First-principles data

SrMgSe2(110) (space group P4/mmm), t_film = 11.8 Å; r2SCAN meta-GGA; avg. NN distance rNN: 2.802 Å; vertical distance between the film's topmost and bottommost nuclei: 9.260 Å; shortest nearest-neighbor distance: 2.610 Å
MgZnO2 (space group P-4m2), neutral Mg vacancy, 32-atom cell; PBE+D3(BJ); total magnetization of the cell: 2 μ_B; largest atomic spin magnetic moment: 0.258 μ_B